Computed values

r2SCAN+rVV10 gives Sr3SbAs2 (space group P-62m, #189) a net spin moment of 0.0 μB/atom.

DFT-r2SCAN gives Na2Zn3 (space group Immm) a net spin moment of 0.0 μB/atom.

DFT-r2SCAN gives HfTi6Sn4 (space group P63/mmc) (remark: the magnetic order is undecided) a net spin moment of 0.1 μB/atom.

r2SCAN+rVV10 gives Zn2MnTa2O8 (space group C2/c, #15) a net spin moment of 0.0 μB/atom.

r2SCAN+U gives HfV2O6 (space group C2/m, #12) a net spin moment of 0.0 μB/atom.

r2SCAN+rVV10 gives HgCdSeS (space group Cc, #9) a net spin moment of 0.0 μB/atom.

DFT-r2SCAN gives Ti4CuN2 (space group R-3m, #166) (remark: the magnetic order is undecided) a net spin moment of 0.0 μB/atom.

DFT-r2SCAN gives AgGaCr4S8 (space group F-43m, #216) a net spin moment of 0.0 μB/atom.